| Compound | Space group | System | Method | Net moment [μB/atom] |
|---|---|---|---|---|
| CrIr3(311) surface | Pm-3m | d_slab = 5.7 Å | DFT (r2SCAN) | 0.58 |
| Zr2TaTiO8 | C222 | - | hybrid DFT (HSE06) | 0.08 |
| RhNi3 | Pm-3m | - | r²SCAN+rVV10 | 0.88 |
| IrNi5 | Amm2 | - | MS-PBEl | 0.66 |